Calculated properties

We ran GGA-PBEsol on the Zr-Ta-Fe compound ZrTaFe2 (P4/mmm) and found that its DOS near EF (about ±0.2 eV) is 0.719 states/eV per atom, its mean Fermi velocity ⟨vF⟩ is 3.294 10⁵ m/s, its GH is 65.74 GPa, its Young's modulus (Voigt–Reuss–Hill average) is 177.7 GPa, its elastic modulus C11 is 317.3 GPa and its elastic modulus C12 is 136.8 GPa. When the Sc-Pt-Rh-In compound ScPtRhIn (F-43m) is calculated with BEEF-vdW, the formation enthalpy is -0.84 eV per atom. When Ca2SeF2 (Fmmm) is calculated with AFQMC, the cohesive energy Ec is 4.996 eV per atom. When elemental bismuth-IV is calculated with HSE, the calculated VBM–CBM gap is 0.00 eV. Experiment gives Bi (phase not stated) a band gap of 0.8 eV (monolayer, planar honeycomb bonded to SiC(0001), topologically nontrivial gap).